DFT results

At the r²SCAN+rVV10 level, ZnC₂O₄·2H₂O (C2/c) shows a net magnetic moment μ of 0.0 μB/atom.
At the DFT (r2SCAN) level, Zr₂Zn₃Ga(100) surface (Fmmm) shows a specific surface energy of 1.8 J/m^2.
According to r²SCAN+rVV10, Zr₃In₂Al (P4/mmm) has a D_calc of 7.05 g/cm³, a signed distance to the hull of all other phases (positive above) of 19 meV per atom, an atomization energy per atom of 4.96 eV/atom and a DOS at the Fermi level of 0.61 per eV per atom.
According to DFT (r2SCAN), SrAu₂Al₃ (C2/m) has a net magnetic moment μ of 0.0 μB/atom.